A zinc substitutional on cadmium (ZnCd) (site 4 of 4) in Cd$_4$HgSeTe$_4$ in P1 (1 of 12 replaced) was studied in HISS, where its theoretical widest DOS gap near the Fermi level E$_F$ equals 1.414 eV and its theoretical HOMO-LUMO energy gap ΔE$_{HL}$ equals 1.414 eV.
Within r2SCAN+SOC, IrIn3 in Pnma is found to have a density of states N(E) averaged over approximately E$_F$ ± 0.4 eV of 0.352 states/eV per atom.
Within r2SCAN+SOC, the (10-10) surface of Sc3Ru2PdIn3 in P-62m (13.2 Å film) is found to have a WF of 3.8 eV.
The (101) surface of BaMgAu in P4/nmm (11.9 Å film) was studied in HSEsol, where its WF equals 3.3 eV.
FeIr3Zn2 in Cmmm was studied in r²SCAN, where its lowest q = 0 optical phonon frequency ν$_{opt}$ (minus sign if imaginary) equals 52.83 1/cm.
Within OFR2, the (100) surface of Ni3GeSi2 in P21/m (11.4 Å film) is found to have a density of states N(E) averaged over approximately E$_F$ ± 0.2 eV of 0.357 states/eV per atom.
Within HSE06, Ca6TaO8 in Fm-3m is found to have a bulk modulus B$_0$ of 108 GPa.
A tin substitutional on ruthenium (SnRu) in Ba$_3$ZrRu$_2$O$_9$ in P6$_3$/mmc (1 of 4 replaced) was studied in r²SCAN, where its substitution energy equals -1.3 eV.
The (010) surface of MgIn2 in Cm (10.0 Å film) was studied in PET-OMAD-S (machine-learned potential), where its surface energy per unit area equals 0.5 J/m^2.
A selenium substitutional on tungsten (SeW) in BaWO$_4$ (barium tungstate) in C2/c (1 of 4 replaced) was studied in PBEsol, where its substitution energy equals 5.7 eV.
A (001) film of Ag$_8$Cu (~11 Å thick ({311} of the parent cubic lattice), outermost Ag replaced by Au) was studied in PBEsol, where its WF equals 5.0 eV.
Within SG4, MgInBi in F$\bar{4}$3m is found to have an isotropic shear modulus μ (Hill approximation) of 13.91 GPa, a Hill-averaged Young's modulus of 37.44 GPa, a second-order elastic constant C$_{11}$ of 70.88 GPa, a second-order elastic constant C$_{12}$ of 25.47 GPa, a second-order elastic constant C$_{44}$ of 9.90 GPa and a Hill-averaged Poisson ratio of 0.346.
The (10-10) surface of rhombohedral Ni3Se2 in R32 (5.1 Å film) was studied in LDA, where its density of states N(E) averaged over approximately E$_F$ ± 0.2 eV equals 0.953 states/eV per atom.
Within r²SCAN, an oxygen substitutional on fluorine (OF) in Cs$_2$CaMnF$_6$ in Fm$\bar{3}$m (1 of 18 replaced) is found to have a substitution energy of 2.4 eV.
The (010) surface of PbSnSSe in P21/m (6.3 Å film) was studied in TM (remark: doubtful: it includes the strain energy of another functional's geometry), where its surface energy per unit area equals 0.4 J/m^2.
Within r²SCAN, the (101) face of Sc$_2$S in P4/nmm (10.1 Å thick layer) is found to have a mean distance to the closest neighbouring atom of 2.511 Å, a film thickness measured between the outermost atomic centers of 9.103 Å and a minimum interatomic distance of 2.488 Å.
Within SevenNet-l3i5 (machine-learned potential), a neutral yttrium-site vacancy (VY) in Y$_2$RuNi in Fm$\bar{3}$m (32 atoms per supercell, pure elements as reference) is found to have a formation energy E$_f$ of 2.8 eV.
Sn$_3$Ge$_3$N$_8$ in Imm2 was studied in HSE06, where its theoretical band gap equals 1.9 eV.
Ga$_{15}$Al$_9$Se$_{12}$P$_2$S$_{10}$ in Cm (well-separated dopants) was studied in rVV10, where its pair binding energy (negative = bound) equals -0.132 eV.
Sn$_2$Si$_3$GeSe$_{12}$ in P1 was studied in PET-MAD-S 1.6+D3(BJ) (machine-learned potential), where its transverse wave speed c$_T$ in a polycrystalline solid equals 1.851 km s⁻¹ and its Debye characteristic temperature from elastic data equals 203.5 K.
Within PBEsol, NiAl$_2$B$_2$ in P4/mbm is found to have a density of states N(E) averaged over approximately E$_F$ ± 0.4 eV of 0.293 states/eV per atom.
V$_5$Al$_3$ in C2/m was studied in PBEsol, where its density of states N(E) averaged over approximately E$_F$ ± 0.4 eV equals 0.905 states/eV per atom.
Within OFR2, HfBi$_2$ in P4/nmm is found to have a cell volume per atom of 26 Å^3/atom.
A (10-10) film of Na$_3$Ba$_3$As$_2$Bi (~7 Å thick, indexed on the ordered crystal's axes) was studied in optB88-vdW (remark: doubtful: the gap is so narrow that the bands may be crossed or inverted), where its theoretical band gap equals 0.1 eV.
Within PBEsol, MgCd$_5$S$_2$Se$_4$ in Cm is found to have a m$_e$* of 0.10 m₀.
Within r²SCAN, the (010) face of MnGa$_2$O$_4$ (manganese gallate) in C2/m (7.5 Å thick layer) (remark: not the ground state) is found to have a net magnetization of 0.7 μB per atom.
The (100) face of BaCuSeF in P4/nmm (8.3 Å thick layer) was studied in HSE06, where its surface energy per unit area equals 0.4 J/m^2.
Pb substituting for Sn in TiSnTaSe6 in P3m1 (1 in 4) was studied in r²SCAN (remark: doubtful: it includes the strain energy of another functional's geometry), where its substitution energy equals 1.2 eV.
The (110) face of BeCN$_2$ in I$\bar{4}$2d (5.4 Å thick layer) was studied in HSE06, where its theoretical direct band gap equals 6.188 eV.
Within PBEsol, a gold substitutional on bismuth (AuBi) in Mg$_3$Rh$_3$Bi in R$\bar{3}$m (1 of 4 replaced) is found to have a density of states N(E) averaged over approximately E$_F$ ± 0.4 eV of 0.281 states/eV per atom.
A ruthenium substitutional on gallium (RuGa) in L12 Fe$_3$Ga (1 of 8 replaced) was studied in r²SCAN, where its density of states N(E) averaged over approximately E$_F$ ± 0.4 eV equals 0.612 states/eV per atom, its spin polarization P close to the Fermi level equals -40.41 %, its total spin moment per cell equals 61.27 μ_B and its maximum site-projected spin moment equals 2.705 μ_B.
Within MS-B86bl, Nb$_2$Pt$_3$ in Fmmm is found to have a density of states N(E) averaged over approximately E$_F$ ± 0.4 eV of 0.591 states/eV per atom.